Relaxed structures from a DFT study of Mo on Si's site at the 30° Shockley partial in Si (Fd-3m)

They can include metastable forms and reference structures, such as a clean host or a free molecule. Learned potentials proposed many of the starting structures, and made any amorphous part.

The defect in the dipole's cell (MoSi575, net moment 2 μB), relaxed in r2SCAN:
576
Lattice="20.5541 -18.8822 0.9265 19.5229 18.8822 -0.7957 0 0 15.3992" pbc="T T T"
Si 11.993 9.025 -0.314
Si 27.567 9.826 -0.269
Si 25.38 6.676 -0.178
Si 25.361 9.024 -0.187
Si 14.233 9.807 -0.2
Si 14.259 12.175 -0.18
Si 16.551 3.531 -0.084
Si 23.225 3.532 -0.073
Si 16.5 5.887 -0.149
Si 23.172 5.885 -0.126
Si 18.725 6.667 -0.123
Si 18.707 9.024 -0.138
Si 20.93 9.807 -0.135
Si 20.939 12.163 -0.106
Si 16.501 12.952 -0.116
Si 23.158 12.95 -0.133
Si 23.193 15.306 -0.067
Si 21.018 2.741 -0.046
Si 16.559 15.311 -0.044
Si 18.801 16.106 -0.019
Si 12.38 -0.411 0.142
Si 18.918 -0.397 0.082
Si 14.552 0.388 0.069
Si 21.123 0.387 0.061
Si 12.423 -2.779 0.266
Si 25.753 -2.746 0.267
Si 28.084 -6.675 0.416
Si 10.288 -6.034 0.434
Si 10.284 -3.726 0.436
Si 30.336 -5.901 0.544
Si 30.361 -3.532 0.52
Si 8.048 -6.725 0.553
Si 5.877 -2.772 0.669
Si 32.611 -2.733 0.837
Si 5.952 -0.392 0.847
Si 3.787 0.409 0.937
Si 39.544 -0.408 1.06
Si 37.351 0.396 1.107
Si 4.062 2.763 1.161
Si 6.331 3.527 1.244
Si 32.808 -0.382 1.263
Si 6.374 5.891 1.321
Si 33.11 3.608 1.423
Si 33.13 5.947 1.473
Si 8.624 6.641 1.523
Si 30.901 2.869 1.636
Si 28.698 6.718 1.601
Si 28.687 9.057 1.626
Si 10.881 9.814 1.596
Si 9.186 -0.624 1.717
Si 10.95 2.693 1.682
Si 13.136 5.877 1.684
Si 26.497 5.915 1.742
Si 15.357 9.028 1.738
Si 24.252 9.803 1.749
Si 13.174 3.514 1.764
Si 26.532 3.567 1.8
Si 19.842 5.881 1.812
Si 15.368 6.666 1.761
Si 22.058 6.666 1.8
Si 22.037 9.019 1.787
Si 17.59 9.808 1.784
Si 17.608 12.168 1.812
Si 24.253 12.151 1.774
Si 19.837 12.953 1.828
Si 28.82 -0.385 1.944
Si 17.68 2.744 1.865
Si 24.342 2.748 1.856
Si 19.896 3.527 1.869
Si 19.887 15.31 1.898
Si 22.113 16.107 1.881
Si 15.598 -0.4 2.043
Si 22.253 -0.401 1.99
Si 11.247 0.367 2.038
Si 17.804 0.391 2.005
Si 24.45 0.392 1.963
Si 17.959 -16.118 2.088
Si 20.186 -15.321 2.074
Si 20.236 -12.964 2.148
Si 20.176 -3.537 2.117
Si 15.727 -2.754 2.13
Si 22.392 -2.754 2.125
Si 15.819 -12.158 2.199
Si 22.466 -12.18 2.167
Si 15.82 -9.809 2.227
Si 22.484 -9.821 2.198
Si 18.036 -9.027 2.192
Si 24.716 -9.043 2.248
Si 18.014 -6.674 2.181
Si 24.706 -6.681 2.227
Si 13.571 -5.905 2.242
Si 20.231 -5.891 2.173
Si 13.528 -3.552 2.192
Si 26.899 -3.532 2.23
Si 11.387 -9.064 2.344
Si 26.937 -5.895 2.31
Si 9.17 -2.884 2.327
Si 29.122 -2.712 2.317
Si 30.881 0.61 2.251
Si 29.2 -9.86 2.41
Si 11.375 -6.726 2.369
Si 31.463 -6.695 2.495
Si 6.942 -5.954 2.497
Si 6.961 -3.616 2.544
Si 33.705 -5.915 2.667
Si 33.754 -3.549 2.743
Si 7.255 0.365 2.696
Si 36.018 -2.777 2.817
Si 2.716 -0.406 2.854
Si 0.526 0.399 2.903
Si 36.285 -0.42 3.027
Si 34.119 0.381 3.11
Si 7.476 2.705 3.152
Si 34.196 2.762 3.296
Si 32.025 6.718 3.417
Si 9.747 3.43 3.539
Si 29.789 3.717 3.527
Si 9.752 5.82 3.482
Si 29.785 6.026 3.536
Si 11.997 9.015 3.547
Si 11.99 6.638 3.587
Si 27.58 9.815 3.579
Si 14.318 2.735 3.731
Si 27.651 2.769 3.709
Si 16.495 5.883 3.703
Si 23.179 5.886 3.724
Si 18.721 6.665 3.729
Si 25.387 6.686 3.675
Si 18.706 9.023 3.712
Si 25.365 9.034 3.665
Si 14.233 9.808 3.654
Si 20.93 9.808 3.715
Si 14.258 12.176 3.679
Si 20.945 12.165 3.742
Si 16.498 12.951 3.741
Si 23.167 12.953 3.715
Si 27.694 0.398 3.847
Si 21.023 2.743 3.805
Si 16.544 3.525 3.77
Si 23.23 3.532 3.779
Si 16.553 15.311 3.817
Si 23.215 15.31 3.778
Si 18.791 16.106 3.838
Si 18.949 -0.396 3.926
Si 25.521 -0.4 3.921
Si 21.149 0.39 3.91
Si 21.273 -16.116 3.991
Si 16.88 -15.315 4.037
Si 23.516 -15.322 4.019
Si 19.056 -2.75 4.032
Si 12.228 -0.429 4.049
Si 14.442 0.386 3.952
Si 16.915 -12.959 4.106
Si 23.573 -12.963 4.095
Si 19.135 -12.173 4.082
Si 19.144 -9.816 4.113
Si 21.367 -9.034 4.12
Si 21.349 -6.677 4.106
Si 16.902 -5.892 4.106
Si 23.574 -5.899 4.137
Si 16.848 -3.54 4.055
Si 23.523 -3.542 4.072
Si 12.417 -2.774 4.124
Si 25.743 -2.748 4.115
Si 25.816 -12.189 4.163
Si 12.507 -9.833 4.24
Si 25.842 -9.822 4.186
Si 14.712 -9.029 4.162
Si 14.692 -6.68 4.155
Si 28.082 -9.043 4.305
Si 28.092 -6.663 4.26
Si 10.245 -5.913 4.291
Si 10.226 -3.553 4.299
Si 30.344 -3.456 4.299
Si 8.045 -6.722 4.404
Si 30.331 -5.847 4.36
Si 5.918 -2.791 4.512
Si 6.13 -0.429 4.635
Si 32.631 -2.737 4.657
Si 3.922 0.392 4.742
Si 30.934 0.611 4.71
Si 39.497 -0.408 4.948
Si 32.988 -0.404 5.009
Si 37.307 0.396 5.006
Si 4.081 2.756 5.001
Si 6.345 3.519 5.077
Si 33.133 3.614 5.242
Si 6.384 5.887 5.162
Si 33.139 5.952 5.317
Si 30.932 2.867 5.355
Si 8.63 6.644 5.367
Si 10.875 9.839 5.436
Si 10.922 2.679 5.548
Si 13.128 5.863 5.541
Si 28.692 6.731 5.495
Si 28.685 9.066 5.498
Si 13.159 3.497 5.621
Si 26.54 3.549 5.634
Si 26.498 5.903 5.59
Si 15.362 6.658 5.612
Si 22.061 6.665 5.649
Si 15.357 9.021 5.589
Si 22.036 9.018 5.637
Si 17.59 9.803 5.635
Si 24.25 9.803 5.6
Si 24.248 12.15 5.63
Si 28.99 -0.359 5.692
Si 17.685 2.745 5.713
Si 24.343 2.747 5.71
Si 19.9 3.528 5.719
Si 19.844 5.882 5.66
Si 17.612 12.163 5.661
Si 19.841 12.952 5.676
Si 19.896 15.309 5.743
Si 22.123 16.108 5.723
Si 17.829 0.393 5.833
Si 24.441 0.393 5.841
Si 17.954 -16.116 5.947
Si 20.182 -15.318 5.931
Si 15.633 -0.4 5.852
Si 22.246 -0.401 5.861
Si 20.235 -12.96 6.001
Si 15.825 -12.154 6.045
Si 22.464 -12.173 6.02
Si 22.486 -9.814 6.048
Si 18.038 -9.025 6.043
Si 18.014 -6.672 6.034
Si 20.231 -5.89 6.025
Si 13.535 -3.555 6.042
Si 20.176 -3.536 5.97
Si 15.732 -2.754 5.973
Si 22.392 -2.754 5.978
Si 11.09 0.347 5.989
Si 15.823 -9.805 6.077
Si 24.72 -9.034 6.099
Si 24.715 -6.67 6.076
Si 13.576 -5.907 6.085
Si 26.919 -3.51 6.072
Si 29.156 -2.69 6.146
Si 11.387 -9.065 6.169
Si 11.379 -6.729 6.17
Si 26.95 -5.879 6.154
Si 29.201 -9.855 6.257
Si 31.446 -6.66 6.327
Si 9.144 -2.873 6.305
Si 6.936 -5.957 6.352
Si 6.943 -3.62 6.424
Si 33.693 -5.902 6.52
Si 33.734 -3.534 6.599
Si 35.997 -2.767 6.673
Si 2.777 -0.404 6.654
Si 0.585 0.399 6.716
Si 7.09 0.394 6.65
Si 36.171 -0.403 6.916
Si 9.141 -0.621 6.961
Si 33.972 0.422 7.007
Si 7.447 2.724 7.022
Si 34.162 2.785 7.152
Si 29.843 3.566 7.349
Si 9.744 5.829 7.335
Si 32.03 6.721 7.263
Si 9.731 3.441 7.395
Si 29.826 5.922 7.372
Si 11.983 6.648 7.434
Si 11.991 9.029 7.388
Si 27.566 9.829 7.43
Si 27.66 2.769 7.549
Si 25.382 6.674 7.521
Si 25.362 9.023 7.513
Si 14.232 9.809 7.5
Si 14.258 12.176 7.521
Si 27.847 0.422 7.623
Si 14.332 2.734 7.579
Si 16.551 3.531 7.618
Si 23.23 3.53 7.63
Si 16.5 5.887 7.552
Si 23.174 5.883 7.575
Si 18.725 6.668 7.579
Si 18.707 9.024 7.564
Si 20.93 9.807 7.566
Si 20.939 12.164 7.595
Si 16.5 12.952 7.585
Si 23.158 12.952 7.569
Si 23.193 15.307 7.634
Si 25.637 -0.391 7.737
Si 21.022 2.741 7.656
Si 16.56 15.312 7.656
Si 18.802 16.107 7.681
Si 21.288 -16.115 7.835
Si 12.379 -0.412 7.842
Si 18.923 -0.397 7.789
Si 14.551 0.387 7.772
Si 21.131 0.387 7.773
Si 16.864 -15.315 7.891
Si 23.528 -15.323 7.86
Si 23.58 -12.964 7.939
Si 19.132 -12.172 7.934
Si 16.843 -3.536 7.907
Si 23.536 -3.533 7.92
Si 19.052 -2.75 7.884
Si 16.91 -12.957 7.957
Si 25.822 -12.193 8.007
Si 19.146 -9.815 7.963
Si 25.845 -9.824 8.033
Si 14.708 -9.03 8.012
Si 21.37 -9.031 7.97
Si 14.684 -6.681 8.008
Si 21.356 -6.673 7.955
Si 16.895 -5.89 7.958
Si 23.583 -5.891 7.985
Si 12.423 -2.779 7.966
Si 25.762 -2.742 7.96
Si 12.494 -9.815 8.09
Si 28.09 -6.659 8.109
Si 10.288 -6.034 8.133
Si 10.284 -3.726 8.136
Si 28.083 -9.04 8.153
Si 30.325 -5.834 8.211
Si 30.332 -3.442 8.155
Si 8.048 -6.723 8.252
Si 5.877 -2.772 8.37
Si 32.605 -2.717 8.521
Si 5.951 -0.392 8.548
Si 3.786 0.41 8.639
Si 39.553 -0.408 8.762
Si 37.363 0.397 8.809
Si 32.852 -0.373 8.931
Si 4.062 2.764 8.861
Si 6.331 3.53 8.944
Si 6.375 5.894 9.02
Si 33.12 3.618 9.117
Si 33.137 5.955 9.17
Si 8.624 6.647 9.221
Si 30.906 2.907 9.31
Si 28.7 6.725 9.3
Si 28.688 9.061 9.326
Si 10.874 9.841 9.286
Si 9.185 -0.624 9.417
Si 10.949 2.693 9.382
Si 13.136 5.878 9.383
Si 26.506 5.902 9.433
Si 15.356 9.03 9.439
Si 24.253 9.801 9.448
Si 13.173 3.515 9.464
Si 26.551 3.549 9.482
Si 19.843 5.881 9.512
Si 15.367 6.668 9.461
Si 22.06 6.665 9.5
Si 22.038 9.018 9.487
Si 17.589 9.809 9.484
Si 24.254 12.15 9.474
Si 17.606 12.169 9.513
Si 19.836 12.954 9.528
Si 28.843 -0.358 9.625
Si 17.681 2.743 9.565
Si 24.357 2.744 9.554
Si 19.899 3.526 9.569
Si 19.886 15.311 9.599
Si 22.112 16.108 9.582
Si 15.599 -0.401 9.744
Si 22.295 -0.397 9.69
Si 11.245 0.367 9.739
Si 17.804 0.391 9.707
Si 24.509 0.391 9.663
Si 17.963 -16.115 9.788
Si 20.188 -15.319 9.774
Si 20.239 -12.961 9.848
Si 20.185 -3.532 9.817
Si 15.727 -2.754 9.83
Si 22.404 -2.751 9.826
Si 30.92 0.639 9.836
Si 15.824 -12.152 9.898
Si 22.469 -12.177 9.867
Si 15.824 -9.804 9.926
Si 22.487 -9.817 9.898
Si 18.04 -9.023 9.891
Si 24.72 -9.038 9.947
Si 18.018 -6.67 9.88
Si 24.711 -6.675 9.926
Si 13.571 -5.905 9.942
Si 20.236 -5.887 9.872
Si 13.528 -3.552 9.893
Si 26.911 -3.52 9.926
Si 11.388 -9.063 10.044
Si 26.943 -5.885 10.006
Si 9.17 -2.884 10.027
Si 29.13 -2.684 10.005
Si 29.199 -9.852 10.107
Si 11.376 -6.725 10.069
Si 31.448 -6.656 10.171
Si 6.942 -5.955 10.198
Si 6.961 -3.617 10.245
Si 33.698 -5.904 10.362
Si 33.743 -3.539 10.435
Si 7.255 0.365 10.396
Si 36.013 -2.774 10.514
Si 2.715 -0.405 10.557
Si 0.524 0.399 10.608
Si 36.29 -0.419 10.726
Si 34.125 0.384 10.803
Si 7.476 2.706 10.851
Si 34.193 2.764 10.995
Si 32.031 6.721 11.116
Si 9.747 3.432 11.238
Si 29.792 3.729 11.217
Si 9.752 5.823 11.18
Si 29.791 6.034 11.233
Si 11.992 9.027 11.236
Si 11.987 6.646 11.281
Si 27.582 9.812 11.281
Si 14.318 2.735 11.43
Si 27.66 2.78 11.406
Si 16.495 5.883 11.401
Si 23.183 5.883 11.422
Si 18.721 6.665 11.428
Si 25.392 6.677 11.367
Si 18.706 9.023 11.411
Si 25.368 9.027 11.362
Si 14.23 9.813 11.352
Si 20.93 9.808 11.414
Si 14.251 12.182 11.375
Si 20.945 12.165 11.441
Si 16.494 12.954 11.44
Si 23.167 12.952 11.414
Si 21.029 2.742 11.502
Si 16.544 3.526 11.468
Si 23.237 3.529 11.475
Si 16.546 15.314 11.515
Si 23.215 15.31 11.478
Si 18.786 16.106 11.538
Si 18.959 -0.395 11.621
Si 25.604 -0.38 11.633
Si 21.164 0.389 11.601
Si 27.809 0.418 11.585
Si 21.273 -16.115 11.692
Si 16.878 -15.314 11.736
Si 23.516 -15.322 11.72
Si 19.06 -2.749 11.73
Si 12.227 -0.429 11.748
Si 14.44 0.385 11.65
Si 16.915 -12.957 11.805
Si 23.574 -12.963 11.795
Si 19.135 -12.171 11.782
Si 19.145 -9.814 11.813
Si 21.37 -9.031 11.819
Si 21.353 -6.674 11.805
Si 16.904 -5.89 11.806
Si 23.58 -5.894 11.836
Si 16.851 -3.538 11.754
Si 23.539 -3.534 11.773
Si 12.416 -2.775 11.823
Si 25.762 -2.734 11.814
Si 25.816 -12.188 11.862
Si 12.511 -9.831 11.94
Si 25.842 -9.82 11.886
Si 14.715 -9.026 11.861
Si 14.694 -6.678 11.855
Si 28.083 -9.039 12.005
Si 28.089 -6.658 11.959
Si 10.245 -5.914 11.991
Si 10.225 -3.553 11.999
Si 30.345 -3.427 11.997
Si 8.046 -6.724 12.105
Si 30.325 -5.832 12.057
Si 5.918 -2.791 12.212
Si 6.131 -0.429 12.335
Si 30.935 0.649 12.253
Si 32.631 -2.728 12.357
Si 3.923 0.392 12.443
Si 32.964 -0.391 12.695
Si 39.487 -0.407 12.652
Si 37.293 0.395 12.713
Si 4.081 2.755 12.701
Si 6.345 3.519 12.777
Si 33.127 3.61 12.944
Si 6.383 5.887 12.861
Si 30.921 2.865 13.048
Si 33.137 5.949 13.018
Si 8.63 6.644 13.066
Si 10.874 9.839 13.132
Si 10.922 2.679 13.246
Si 13.127 5.867 13.236
Si 28.697 6.721 13.199
Si 28.688 9.058 13.201
Si 13.159 3.499 13.318
Si 26.54 3.553 13.33
Si 26.498 5.904 13.291
Si 15.361 6.66 13.31
Si 22.062 6.665 13.345
Si 15.355 9.023 13.286
Si 22.037 9.017 13.335
Si 17.589 9.804 13.333
Si 24.252 9.799 13.297
Si 24.249 12.147 13.327
Si 17.685 2.745 13.41
Si 24.345 2.747 13.41
Si 19.901 3.528 13.415
Si 19.845 5.882 13.358
Si 17.61 12.164 13.358
Si 19.84 12.952 13.374
Si 19.894 15.309 13.441
Si 22.122 16.108 13.421
Si 15.633 -0.401 13.548
Mo 29.114 -0.448 13.533
Si 17.83 0.393 13.526
Si 24.454 0.392 13.527
Si 17.948 -16.117 13.647
Si 20.177 -15.32 13.631
Si 22.256 -0.4 13.553
Si 20.231 -12.963 13.701
Si 15.824 -12.155 13.745
Si 22.461 -12.177 13.72
Si 22.482 -9.819 13.748
Si 18.038 -9.025 13.743
Si 18.015 -6.672 13.734
Si 20.232 -5.89 13.724
Si 13.535 -3.556 13.741
Si 20.179 -3.535 13.668
Si 15.732 -2.754 13.671
Si 22.396 -2.752 13.675
Si 11.09 0.348 13.688
Si 15.822 -9.806 13.777
Si 24.715 -9.043 13.799
Si 24.705 -6.682 13.777
Si 13.576 -5.908 13.784
Si 26.897 -3.533 13.778
Si 11.388 -9.067 13.87
Si 11.379 -6.73 13.87
Si 26.937 -5.9 13.859
Si 29.173 -2.864 13.944
Si 29.2 -9.855 13.955
Si 31.444 -6.66 14.024
Si 9.144 -2.873 14.005
Si 6.936 -5.958 14.052
Si 6.943 -3.621 14.123
Si 33.69 -5.9 14.22
Si 33.731 -3.531 14.3
Si 7.091 0.394 14.349
Si 35.992 -2.765 14.375
Si 2.775 -0.405 14.353
Si 0.582 0.398 14.416
Si 36.136 -0.399 14.62
Si 9.142 -0.621 14.661
Si 33.922 0.421 14.718
Si 7.447 2.723 14.721
Si 34.151 2.782 14.856
Si 9.745 5.828 15.034
Si 32.027 6.715 14.965
Si 9.732 3.44 15.094
Si 29.843 3.535 15.064
Si 29.829 5.9 15.078
Si 11.984 6.646 15.131
Si 14.332 2.735 15.276
Si 27.639 2.802 15.268
Si 27.762 0.462 15.387
Si 21.285 -16.117 15.535
Si 25.586 -0.397 15.456
Si 16.856 -15.32 15.591
Si 23.526 -15.326 15.56
Si 23.577 -12.967 15.639
Si 19.128 -12.176 15.634
Si 16.842 -3.537 15.605
Si 23.529 -3.537 15.62
Si 19.05 -2.75 15.581
Si 16.905 -12.961 15.658
Si 25.82 -12.199 15.707
Si 19.143 -9.818 15.663
Si 25.841 -9.831 15.734
Si 14.706 -9.033 15.712
Si 21.367 -9.034 15.67
Si 14.682 -6.683 15.707
Si 21.352 -6.677 15.655
Si 16.893 -5.891 15.657
Si 23.577 -5.896 15.686
Si 12.492 -9.82 15.79
Si 28.08 -9.053 15.855
